DFT results

MACE-MPA-0 (machine-learned potential) gives NiCu3In2 (P-3m1) (biaxially strained by -1.2% in the (10-10) plane) a volume of 14.7 Å³ per atom.
r²SCAN+D3(BJ) gives VAsO5 (P4/nmm) a hole mass (harmonic mean over directions) of 1.759 m_e.
PET-OMat-S (machine-learned potential) gives MgZnSn2As4 (I-4) (biaxially strained by -1% in the (100) plane) (remark: without LO-TO splitting) a highest zone-center phonon frequency of 289 cm⁻¹.
HSE06 predicts that YLuO2H2 (P-4m2) (remark: doubtful: it includes the strain energy of another functional's geometry) has a formation energy of -2.39 eV per atom.